DFT results

Crystal; Symmetry; Method; Remark; Result
CoSbP; P2_1/c; r²SCAN with spin–orbit coupling; The undoped crystal's own electrons and holes change the coefficient by 10 μV/K or more up to 10¹⁸ per cm³ at 300 K, up to 10¹⁹ at 600 K and up to 10²⁰ at 900 K, and the second set's often at heavier doping and lower temperature too. Those values hang on the gap, and on giving electrons and holes the same relaxation time. r2SCAN usually makes a gap too narrow. HSE06 gives these bands a gap of 0.28 eV; "intrinsic S at T = 300 K along the principal axis with the smallest σ -111 μV K⁻¹; intrinsic S at T = 600 K along the principal axis with the smallest σ -163 μV K⁻¹; intrinsic S at T = 900 K along the principal axis with the smallest σ -167 μV K⁻¹"
LaMg3Bi3; R-3; r²SCAN with spin–orbit coupling; The undoped crystal's own electrons and holes change the coefficient by 10 μV/K or more up to 10¹⁸ per cm³ at 600 K and up to 10¹⁹ at 900 K, and the second set's often at heavier doping and lower temperature too. Those values hang on the gap, and on giving electrons and holes the same relaxation time. r2SCAN usually makes a gap too narrow. HSE06 gives these bands a gap of 0.48 eV; "Sa (undoped, 300 K) -207 μV K⁻¹; Sa (undoped, 600 K) -59 μV K⁻¹; Sa (undoped, 900 K) -18 μV K⁻¹; thermoelectric power of the undoped crystal parallel to the c axis at 300 K 926 μV K⁻¹; thermoelectric power of the undoped crystal parallel to the c axis at 600 K 504 μV K⁻¹; thermoelectric power of the undoped crystal parallel to the c axis at 900 K 365 μV K⁻¹"